HSE06@PBE predicts that W3MoS2Se6 (P3m1) has a calculated energy gap of 1.1 eV.

r²SCAN gives half-Heusler BiLuNi (F-43m, cubic) (-1.5% biaxial strain in the (001) plane) (remark: doubtful: the gap is so narrow that the bands may be crossed or inverted) a calculated energy gap of 0.1 eV.

PBE0 gives K2MgCrF6 (I4/mmm) (at 5 GPa) a calculated energy gap of 5.0 eV.

HSE03 predicts that EuGd2O3 (Imm2, orthorhombic) has a calculated energy gap of 0.0 eV.

HSE06@PBE predicts that ordered Si0.5Ge0.5 (R-3m, rhombohedral) has a calculated energy gap of 1.0 eV. When Si0.5Ge0.5 (alloy, amorphous) is measured, the optical gap is 1.45 eV (film, hydrogenated a-Si,Ge:H, about 50 at.% Ge, glow discharge, Tauc plot).

optB88-vdW gives magnesite (magnesium carbonate) (R-3c, rhombohedral) (+3% biaxial strain in the (0001) plane, other dimensions held) a calculated energy gap of 4.9 eV.

GW (G0W0 from PBE) gives magnesium telluride (P63/mmc, hexagonal) (at 6 GPa) a calculated energy gap of 1.7 eV. Experiment gives MgTe (phase not stated) at ambient pressure a band gap of 3.5 eV (approximate).

HSE06@PBE predicts that As2Ge2Te5 (P-3m1, trigonal) (+2% biaxial strain in the (0001) plane) (remark: doubtful: the step to a band edge, which was taken from another method's bands, may not hold here) has a calculated energy gap of 0.4 eV.

PBE0@PBE gives ordered Sn0.0625Si0.4375Ge0.5 (P-4m2, tetragonal) a calculated energy gap of 1.4 eV.

PBE gives AlCuIn (Amm2, orthorhombic) (+0.5% uniaxial strain along [100]) a calculated energy gap of 0.0 eV.

PBE+D3 gives ordered Mg0.5Zn0.5F2 (P-421m, tetragonal) a calculated energy gap of 4.7 eV.

HSE06@PBE predicts that Cs2Cd2Cl3I3 (P-4m2) has a calculated energy gap of 1.1 eV.